First-principles data

formula & space group & system & theory & d$_{max}$ from Ag to its first coordination shell [Å] & average lateral strain [%] \\
\hline
Ag3HfF7 & Cm & -1.2% uniaxial strain along [100] & DFT-r2SCAN & 2.952 & 0.524 \\